Computed values

Within r2SCAN + Landauer transport, the Σ3 (775̄)/(1̄ 1̄ 11)[11̄0] asymmetric tilt grain boundary in fcc Al (remark: this method missed its lab check) is found to have an areal resistance of 0.236 fΩ m², a mean electron reflectance with the (775̄) grain as the incident side of 23.5 %, a mean electron reflectance with the (1̄ 1̄ 11) grain as the incident side of 26.9 % and a G/A (Landauer) of 1.067 ×10¹⁵ S/m². Within PBEsol + Landauer transport, the Σ33 (225)[1-10] symmetric tilt grain boundary in bcc Ta (remark: the same calculation in r2SCAN missed its lab check; may depend on the cell's size) is found to have an areal resistance of 0.649 fΩ m², an average reflection probability R of 53.6 % and a G/A (Landauer) of 0.8263 ×10¹⁵ S/m². Within LAK + Landauer transport, the asymmetric 46.8° grain boundary (1 -12 8)/(14 -3 2) (Σ19) in fcc Rh (remark: the same calculation in r2SCAN missed its lab check) is found to have an areal resistance of 0.317 fΩ m², a mean electron reflectance with the (1 1̄2 8) grain as the incident side of 42.6 %, a mean electron reflectance with the (14 3̄ 2) grain as the incident side of 43.4 % and a G/A (Landauer) of 1.355 ×10¹⁵ S/m². Within PBEsol + spin-orbit coupling + Landauer transport, the (101̄1)[12̄10] symmetrical tilt boundary in hexagonal close-packed rhenium (remark: the same calculation in r2SCAN missed its lab check) is found to have an areal resistance of 0.776 fΩ m², an average reflection probability R of 43.1 % and a G/A (Landauer) of 0.5547 ×10¹⁵ S/m². Within PBEsol + Landauer transport, the Σ9 (110)/(-7-78)[1-10] asymmetric tilt grain boundary in bcc W (remark: the same calculation in r2SCAN missed its lab check) is found to have an areal resistance of 1.58 fΩ m², a mean electron reflectance with the (110) grain as the incident side of 57.8 %, a mean electron reflectance with the (7̄7̄8) grain as the incident side of 60.1 % and a G/A (Landauer) of 0.3724 ×10¹⁵ S/m². an asymmetric 88° GB with boundary planes (9 2 1̄) and (4̄ 3 1̄9) in WSi₂ with the C11b structure was studied in LAK + Landauer transport (remark: the same calculation in r2SCAN missed its lab check on pure metals' clean boundaries; a form of nearly equal energy has another resistance; sensitive to the cell, as the crystal has few channels), where its areal resistance equals 20.6 fΩ m², its mean electron reflectance with the (9 2 1̄) grain as the incident side equals 71.9 %, its mean electron reflectance with the (4̄ 3 1̄9) grain as the incident side equals 75.6 % and its G/A (Landauer) equals 0.03582 ×10¹⁵ S/m². Within LAK + Landauer transport, the (11-26)[1-100] symmetric tilt grain boundary in hcp Ti (remark: the same calculation in r2SCAN missed its lab check; a lower structure may exist) is found to have an areal resistance of 1.61 fΩ m², an average reflection probability R of 51.1 % and a G/A (Landauer) of 0.3169 ×10¹⁵ S/m². Within LAK + Landauer transport, the NiSi(010) (MnP-type) / TiN(111) (rock-salt, 7 atomic layers, Ti-terminated) / NiSi(010) (MnP-type) stack (layers named in order from the bottom, domain matching 4:15:4 in surface cells, strain within 3.7%, close-packed rows offset in azimuth by 5° then 5° relative to the preceding layer) (remark: the same calculation in r2SCAN missed its lab check on sharp joins of pure metals; an idealized interface) is found to have an areal resistance of 3.92 fΩ m², an average reflection probability R of 68.7 % and a G/A (Landauer) of 0.1751 ×10¹⁵ S/m². Within PBEsol + Landauer transport, the Ta-terminated rock-salt TaN(111) / Al-terminated θ-CuAl2(110) junction (bottom-to-top order, 7:3 surface-cell match, maximum strain 1.6%, 17° twist between close-packed rows of successive crystals) (remark: the same calculation in r2SCAN missed its lab check on sharp joins of pure metals; an idealized interface; may not be converged; a lower structure may exist) is found to have an areal resistance of 2.40 fΩ m², a mode-averaged reflection probability of electrons injected from the bottom TaN electrode of 81.6 %, a mean electron reflection probability, upper CuAl₂ side of 66.2 % and a G/A (Landauer) of 0.3076 ×10¹⁵ S/m². the fcc Au Σ13(320)/[001] STGB was studied in PBEsol + Landauer transport (remark: the same calculation in r2SCAN missed its lab check), where its areal resistance equals 0.156 fΩ m², its average reflection probability R equals 12.3 % and its G/A (Landauer) equals 0.7859 ×10¹⁵ S/m². Within r2SCAN + Landauer transport, the fcc Ir(111) / 4 atomic planes of Mo2N (fcc metal with ordered N in half of its octahedral holes)(001) / fcc Ir(111) junction (layers given from bottom to top, coincidence supercell of 17:6:17 surface cells, strain ≤ 2.1%, close-packed directions rotated by 4° then 4° from one crystal to the next, both leads in the same orientation) (remark: this method missed its lab check on sharp joins of pure metals; an idealized interface; a layer is distorted or partly rebuilt; a lower structure may exist) is found to have an areal resistance of 2.86 fΩ m², an average reflection probability R of 84.4 % and a G/A (Landauer) of 0.2950 ×10¹⁵ S/m². the Σ17 (530)[001] symmetric tilt grain boundary in CsCl-type RuAl was studied in r2SCAN + Landauer transport (remark: this method missed its lab check on pure metals' clean boundaries), where its areal resistance equals 1.38 fΩ m², its average reflection probability R equals 65.1 % and its G/A (Landauer) equals 0.4712 ×10¹⁵ S/m². the C40 NbSi2(0001) / 7 atomic planes of Ta-terminated rock-salt TaN(111) / C40 NbSi2(0001) junction (layers named in order from the bottom, domain matching 3:7:3 in surface cells, strain within 0.6%, close-packed rows offset in azimuth by 17° then 17° relative to the preceding layer) was studied in r2SCAN + Landauer transport (remark: this method missed its lab check on sharp joins of pure metals; an idealized interface; it has moments that may be an artifact), where its areal resistance equals 4.57 fΩ m², its average reflection probability R equals 61.5 % and its G/A (Landauer) equals 0.1346 ×10¹⁵ S/m². Within r2SCAN + Landauer transport, the fcc Cu(111)/S (7.5 atoms/nm²)/fcc Cu(111) interface (sequence given from the bottom, parallel close-packed rows, twinned leads) (remark: this method missed its lab check on sharp joins of pure metals; an idealized interface; a lower structure may exist) is found to have an areal resistance of 0.894 fΩ m², an average reflection probability R of 49.9 % and a G/A (Landauer) of 0.5585 ×10¹⁵ S/m². Within PBEsol + spin-orbit coupling + Landauer transport, the asymmetric 61.9° grain boundary (1 -5 5)/(-7 -1 1) (Σ17) in CsCl-type IrAl (remark: the same calculation in r2SCAN missed its lab check on pure metals' clean boundaries; may not be converged) is found to have an areal resistance of 9.08 fΩ m², a mean electron reflectance with the (1 5̄ 5) grain as the incident side of 73.4 %, a mean electron reflectance with the (7̄ 1̄ 1) grain as the incident side of 74.7 % and a G/A (Landauer) of 0.08156 ×10¹⁵ S/m². the hcp Ru(0001) / C40 NbSi2(0001) junction (listed bottom to top, 3:1 surface-cell match, strain ≤ 1.2%, close-packed rows parallel) was studied in PBEsol + Landauer transport (remark: the same calculation in r2SCAN missed its lab check on sharp joins of pure metals; an idealized interface; a lower structure may exist), where its areal resistance equals 3.23 fΩ m², its average reflection probability R for electrons incident from the lower Ru side equals 87.8 %, its mean electron reflection probability, upper NbSi₂ side equals 43.7 % and its G/A (Landauer) equals 0.2038 ×10¹⁵ S/m².